With PBEsol, we obtain for Mn6CN2 (space group P-31m) (under 10 GPa pressure) an elastic constant C13 of 222.2 GPa, an elastic constant C33 of 457.4 GPa, an elastic constant C44 of 148.4 GPa, a largest spin moment on one atom of 1.550 μB, a Poisson's ratio (Hill average) of 0.316 and a longitudinal speed of sound in a polycrystal of 7.559 km/s.
Calculations on Bi2CN2O2 (space group P6_3/mmc) with r2SCAN yield an elastic constant C13 of 89.19 GPa, an elastic constant C33 of 178.9 GPa, an elastic constant C44 of 13.72 GPa, a Poisson's ratio (Hill average) of 0.396, a longitudinal speed of sound in a polycrystal of 4.323 km/s and a transverse speed of sound in a polycrystal of 1.791 km/s.
Calculations on CdWN2 (space group P6_3/mmc) (using the ZnWN2 cell parameters) with PBEsol yield an elastic constant C13 of 341.5 GPa, an elastic constant C33 of 715.1 GPa, an elastic constant C44 of 153.2 GPa, a Poisson's ratio (Hill average) of 0.341, a longitudinal speed of sound in a polycrystal of 7.003 km/s and a transverse speed of sound in a polycrystal of 3.437 km/s.
Calculations on Ba4AsTe2I (space group I4/mmm) (using the Ba4SbTe2I cell parameters) with PBEsol yield an elastic constant C13 of 8.32 GPa, an elastic constant C33 of 53.24 GPa, an elastic constant C44 of 10.68 GPa, a Poisson's ratio (Hill average) of 0.244, a longitudinal speed of sound in a polycrystal of 3.059 km/s and a transverse speed of sound in a polycrystal of 1.780 km/s.
Calculations on Sr2CoAl (space group R3m) with HSE06 yield an elastic constant C13 of 9.17 GPa, an elastic constant C33 of 36.56 GPa, an elastic constant C44 of 4.40 GPa, a Poisson's ratio (Hill average) of 0.387, a longitudinal speed of sound in a polycrystal of 3.179 km/s and a transverse speed of sound in a polycrystal of 1.367 km/s.
Calculations on Fe3SiTe2 (space group P63/mmc) with rVV10 yield an elastic constant C13 of 16.38 GPa, an elastic constant C33 of 56.89 GPa, an elastic constant C44 of 11.46 GPa, a largest spin moment on one atom of 2.275 μB and a Poisson's ratio (Hill average) of 0.311.
With HSE06, we obtain for CaLaCo4As4 (space group P4/mmm) an elastic constant C13 of 59.67 GPa, an elastic constant C33 of 154.0 GPa, an elastic constant C44 of 66.04 GPa, a largest spin moment on one atom of 1.226 μB, a Poisson's ratio (Hill average) of 0.223 and a longitudinal speed of sound in a polycrystal of 5.141 km/s.
With HSE06, we obtain for Au3Mg (space group I4/mmm) an elastic constant C13 of 111.5 GPa, an elastic constant C33 of 149.5 GPa, an elastic constant C44 of 50.20 GPa, a Poisson's ratio (Hill average) of 0.379, a longitudinal speed of sound in a polycrystal of 3.321 km/s and a transverse speed of sound in a polycrystal of 1.468 km/s.
Calculations on CsRbRuCl4Br2 (space group I-4m2) with PBEsol yield an elastic constant C13 of 9.41 GPa, an elastic constant C33 of 17.15 GPa, an elastic constant C44 of 7.94 GPa, a largest spin moment on one atom of 1.303 μB, a Poisson's ratio (Hill average) of 0.281 and a longitudinal speed of sound in a polycrystal of 2.327 km/s.
Calculations on BeHgPbSe4 (space group I-4) with r2SCAN yield an elastic constant C13 of 31.69 GPa, an elastic constant C33 of 51.08 GPa, an elastic constant C44 of 25.04 GPa, a Poisson's ratio (Hill average) of 0.301, a longitudinal speed of sound in a polycrystal of 3.001 km/s and a transverse speed of sound in a polycrystal of 1.602 km/s.
Calculations on PtCd3 (space group I4/mmm) with HSE06 yield an elastic constant C13 of 86.42 GPa, an elastic constant C33 of 136.4 GPa, an elastic constant C44 of 46.87 GPa and a Poisson's ratio (Hill average) of 0.365.
With PBEsol, we obtain for Sr2MgTe3 (space group P-3m1) an elastic constant C13 of 28.12 GPa, an elastic constant C33 of 65.86 GPa, an elastic constant C44 of 27.58 GPa, a Poisson's ratio (Hill average) of 0.270, a longitudinal speed of sound in a polycrystal of 3.716 km/s and a transverse speed of sound in a polycrystal of 2.085 km/s.
With PBEsol, we obtain for BeCu2I4 (space group I-42m) an elastic constant C13 of 23.24 GPa, an elastic constant C33 of 40.64 GPa, an elastic constant C44 of 21.22 GPa, a Poisson's ratio (Hill average) of 0.278, a longitudinal speed of sound in a polycrystal of 2.928 km/s and a transverse speed of sound in a polycrystal of 1.623 km/s.
Calculations on VMnPd6 (space group P4/mmm) (under 10 GPa pressure) with PBEsol yield an elastic constant C13 of 209.3 GPa, an elastic constant C33 of 328.0 GPa, an elastic constant C44 of 143.4 GPa, a largest spin moment on one atom of 3.895 μB, a Poisson's ratio (Hill average) of 0.324 and a longitudinal speed of sound in a polycrystal of 5.797 km/s.
With r2SCAN, we obtain for RbAg2TlSe2 (space group P-3m1) an elastic constant C13 of 19.56 GPa, an elastic constant C33 of 35.77 GPa, an elastic constant C44 of 14.79 GPa, a Poisson's ratio (Hill average) of 0.297, a longitudinal speed of sound in a polycrystal of 2.925 km/s and a transverse speed of sound in a polycrystal of 1.571 km/s.
Calculations on Mg2LaBiO6 (space group R3) with PBEsol yield an elastic constant C13 of 59.40 GPa, an elastic constant C33 of 150.0 GPa, an elastic constant C44 of 58.02 GPa, a Poisson's ratio (Hill average) of 0.270, a longitudinal speed of sound in a polycrystal of 5.372 km/s and a transverse speed of sound in a polycrystal of 3.015 km/s.